First-principles data

Within r²SCAN, rhombohedral BrO₃Rb (R3m, rhombohedral) is found to have a volume of 18.0 Å³/atom.